First-principles data

Li5SbTe (111) (space group I4_1md) was studied in r²SCAN+rVV10, where its surface energy per unit area equals 0.54 J/m².
Within r2SCAN, the (101) surface of Li4BeSe3 (space group I41/a) is found to have a surface energy per unit area of 0.26 J/m².
The (10-10) surface of FeCo3Ni3B3 (space group P63mc) was studied in r2SCAN, where its surface energy per unit area equals 2.47 J/m².
Within r2SCAN, sodium ferrite (11-20) (space group R3) is found to have a surface energy per unit area of 0.88 J/m².
ReBaO3 (11-22) (space group P6_3/mmc) was studied in r2SCAN, where its surface energy per unit area equals 1.20 J/m².
The (211) surface of FeCoSb (space group F-43m) was studied in r2SCAN, where its surface energy per unit area equals 1.53 J/m².
Within r2SCAN, BeTaB (10-13) (space group P6_3/mmc) is found to have a surface energy per unit area of 3.67 J/m².
Within r²SCAN+rVV10, the (110) surface of TiMnOsAl (space group F-43m) is found to have a surface energy per unit area of 2.49 J/m².
The (01-12) surface of Ni2FeRuO6 (space group R3) was studied in r²SCAN+U (remark: may be polar), where its surface energy per unit area equals 1.34 J/m².
The (100) surface of Tl4In2TeSe4 (space group Cmc21) was studied in r²SCAN+rVV10, where its surface energy per unit area equals 0.35 J/m².
NbAg2SbO6 (11-1) (space group C2/m) was studied in r2SCAN, where its surface energy per unit area equals 0.84 J/m².
Sn2GaCr2V3 (101) (space group I4/m) was studied in r2SCAN, where its surface energy per unit area equals 1.43 J/m².
Within PBEsol, the (0001) surface of Sr7Ni2Pd15 (space group P-3m1) is found to have a surface energy per unit area of 1.11 J/m².
AlMn6Sb (113) (space group P4/mmm) was studied in r2SCAN, where its surface energy per unit area equals 1.28 J/m².
PtMg (100) (space group P2_13) was studied in r2SCAN, where its surface energy per unit area equals 1.22 J/m².
The (101) surface of Sr2Ca2MnTiGe2O12 (space group P1) was studied in r2SCAN, where its surface energy per unit area equals 1.29 J/m².
germanium nitride (101) (space group Fddd) was studied in r2SCAN, where its surface energy per unit area equals 1.43 J/m².
Within r²SCAN+rVV10, the (11-23) surface of ScHfMnCo3 (space group R3m) is found to have a surface energy per unit area of 2.46 J/m².
Within r2SCAN, CrSi2-type niobium digermanide (11-20) is found to have a surface energy per unit area of 1.62 J/m².
FeKTe2 (211) (space group I-42d) was studied in r²SCAN+rVV10, where its surface energy per unit area equals 0.38 J/m².
Within r2SCAN, IrRhMn (110) (space group P4/mmm) is found to have a surface energy per unit area of 2.52 J/m².
The (110) surface of Ni3Cu (space group Pm-3m) was studied in r2SCAN, where its surface energy per unit area equals 2.33 J/m².
Within r2SCAN, the (010) surface of CsRbKAuPb3Sn (space group Pc) is found to have a surface energy per unit area of 0.35 J/m².
GaFe2Y6 (110) (space group Immm) was studied in r2SCAN, where its surface energy per unit area equals 1.06 J/m².